Calculated properties

[DFT-HSE06] Mg2Ag2In (space group P4/mbm), Ga_In, 1 in 6 (remark: doubtful: it includes the strain energy of another functional's geometry): ΔE_sub = 0.31 eV
[SevenNet-l3i5 (machine-learned potential)] NiAs-type AuSn, Cd_Au, 1 in 16: ΔE_sub = 0.45 eV
[DFT-PBEsol] ordered Ba0.5Sr0.125Ca0.375 (space group P4/mmm), Na_Sr, 1 in 4: ΔE_sub = 0.07 eV
[DFT-HSE06] 5H-CaAlSi (space group P-6m2), Ti substituting for Ca (site 3 of 3), 1 in 15: ΔE_sub = 1.32 eV